Simulation summary

We ran r²SCAN+rVV10 on the reaction Si-O-H* + GaMe3 → Si-O-GaMe2* + CH4 (next cycle's ligand exchange; following O-H* + SiCl4 → O-SiCl3* + HCl and then O-SiCl3* + H2O → O-SiCl2(OH)* + HCl and then O-SiCl2(OH)* + H2O → O-SiCl(OH)2* + HCl and then O-SiCl(OH)2* + H2O → O-Si(OH)3* + HCl; the grafted Si is bonded to one O of the surface) on α-cristobalite SiO2(101) with 4.9 single silanols per nm² (1.63 nm² cell) (remark: charges from the smooth valence density) and found that its QTAIM charge on the reacting O atom at the transition state is -1.49 e, its QTAIM charge on the reacting H atom at the transition state is 0.53 e, its QTAIM charge on the reacting Ga atom at the transition state is 1.38 e and its QTAIM charge on the reacting C atom at the transition state is -0.44 e.